Simulation summary

Q: What does HISS give for HfNi<sub>2</sub>As<sub>2</sub> (11-20) (space group P-3m1, #164) (5.9 Å thick)?
A: The N(E) within ~0.2 eV of E<sub>F</sub> is 0.255 states/eV per atom.

Q: What does r2SCAN+D3(BJ) give for a two-dimensional structure of niobium oxide dibromide (space group C2, #5) (1L)?
A: The formation enthalpy is -1.85 eV/atom.

Task: estimate the HSE12s result for a neutral Ga interstitial (Ga<sub>i</sub>) in Mg<sub>6</sub>InGa<sub>5</sub> (space group C2/m, #12) (24 atoms per supercell).
Answer: N(E) within ~0.4 eV of E<sub>F</sub> 0.316 states/eV per atom

Q: What does HSE12s give for Ca<sub>5</sub>Pb<sub>3</sub> (10-11) (space group P6<sub>3</sub>/mcm, #193) (10.4 Å thick) (remark: doubtful: the gap is so narrow that the bands may be crossed or inverted)?
A: The computed bandgap energy is 0.12 eV.

Task: estimate the BEEF-vdW result for a neutral vacancy on the Ga sublattice (V<sub>Ga</sub>) in Fe<sub>5</sub>GaAl<sub>2</sub> (space group I4/mmm, #139) (32 atoms per supercell).
Answer: N(E) within ~0.4 eV of E<sub>F</sub> 1.020 states/eV per atom, spin polarization ratio near the Fermi energy -35.68 %, net spin magnetisation per cell 29.97 μ_B and maximum site-projected spin moment 2.356 μ_B

Task: estimate the hybrid DFT (HSE06) result for In incorporated on the Si sublattice (In<sub>Si</sub>) in Co<sub>2</sub>ZrSi<sub>2</sub> (space group I4/mmm, #139) (1/10 substitution) (remark: doubtful: it includes the strain energy of another functional's geometry).
Answer: substitution energy 3.25 eV

Q: What does DFT (r2SCAN) give for Ti<sub>3</sub>MnPd<sub>4</sub> (110) (space group P4/mmm, #123) (10.9 Å thick) (remark: doubtful)?
A: The electron work function is 4.31 eV.

Task: estimate the rev-vdW-DF2 result for MoWRu<sub>4</sub>Ni<sub>4</sub> (space group Amm2, #38) (remark: doubtful: it includes the strain energy of another functional's geometry).
Answer: formation enthalpy 0.14 eV/atom

Task: estimate the DFT (PBEsol) result for a neutral B-on-Co antisite in La2Rh3Co2B4 (space group Fmmm) (33-atom cell, from the pure elements).
Answer: ΔE<sub>f</sub> 1.70 eV

Task: estimate the PBEsol+DMFT result for a (001) film of YFe4Sn6 (about 9 Å thick (on the ordered crystal's own axes), with Si for the outermost Sn).
Answer: maximum PM-phase persistent d-shell moment 1.191 μ_B, max. instantaneous d moment 2.031 μ_B and mass enhancement factor 2.650

Task: estimate the HSE12s result for the (100) surface of alpha-Sr2VO4 (space group I4/mmm) (9.4 Å film).
Answer: total magnetic moment per atom 0.14 Bohr magnetons per atom

Task: estimate the rVV10 result for a two-dimensional structure of YBiO<sub>2</sub>I<sub>2</sub> (space group P4mm, #99) (N = 3 layers).
Answer: computed bandgap energy 1.34 eV

Task: estimate the hybrid DFT (HSE06) result for silver tetrabromomercurate (space group I-4, #82).
Answer: mass per unit volume 5.168 g/cm³, mean NN distance 2.674 Å, unit-cell edge length a 6.152 Å, cell length c 12.49 Å and average distance between Ag and its 4 nearest neighbours 2.725 Å

Task: estimate the r2SCAN+rVV10 result for Sb substituting for Ti in TiSnS2Se2 (space group Imm2) (1 in 6).
Answer: substitution energy 3.33 eV

Q: What does MACE-MPA-0 (machine-learned potential) give for Ti6C2O (space group P42/mnm)?
A: The arithmetic mean of the Voigt and Reuss shear moduli is 102.9 GPa, the Hill-averaged Young's modulus is 264.9 GPa, the elastic modulus C<sub>11</sub> is 307.1 GPa, the elastic modulus C<sub>12</sub> is 182.9 GPa, the elastic modulus C<sub>13</sub> is 130.3 GPa and the elastic modulus C<sub>33</sub> is 366.9 GPa.

Task: estimate the rev-vdW-DF2 result for a two-dimensional structure of bismuth tellurochloride (space group P6<sub>3</sub>mc, #186) (N = 2 layers) (remark: doubtful).
Answer: electron affinity χ 4.21 eV